Calculated properties

Al₃InSnO₈ in Cm was studied in DFT (PBEsol) (remark: doubtful), where its hole conductivity effective mass (directional harmonic mean) equals 3.616 m₀.
Within DFT (PBEsol), Mg₂PbSiAs₄ in I4̄ is found to have a softest optical mode frequency at q = 0 (negative if unstable) of 53.20 cm^-1.
Within r2SCAN meta-GGA, CuPt₃Al₈ in Pm3̄m is found to have a DOS near EF (about ±0.4 eV) of 0.362 states/eV per atom.
V₄GaGe in P4/mmm ((001) in-plane biaxial strain of +2%) was studied in DFT (PBEsol), where its mean atomic volume equals 13.7 Å³ per atom.
Si₃Ge₂Sn in P3m1 (-0.8% [0001] uniaxial strain) was studied in PET-OMat-S (machine-learned potential), where its mean atomic volume equals 23.7 Å³ per atom.
Nb2Ti2CN in Pm (on the lattice of Hf2Ti2CN) was studied in r2SCAN meta-GGA, where its room-temperature resistivity equals 56.8 μΩ-cm.
Ta₂Al₃Sn in Fmmm was studied in r2SCAN+SOC, where its mean atomic volume equals 21.7 Å³ per atom.
Cd5ZnS4Se2 in Cm was studied in DFT (PBEsol), where its theoretical E_gap equals 0.87 eV.